{"formula": "SnTa2O6", "sg": "C2/c, monoclinic", "xc": "r2SCAN", "density [g/cm³]": 8.20, "energy above competing phases [meV/atom]": -28, "cohesive energy [eV/atom]": 6.77}
{"formula": "Ba4NiP2", "sg": "I-42d, tetragonal", "xc": "r2SCAN", "net magnetic moment [μB per atom]": 0.00}